First-principles data

* cubic Fr₃Sb in Fm3̄m, #225: r2SCAN+rVV10 volume 50.3 Å³ per atom
* monoclinic Ag₂MgSr₂ in C2/c, #15: DFT-r2SCAN volume 29.4 Å³ per atom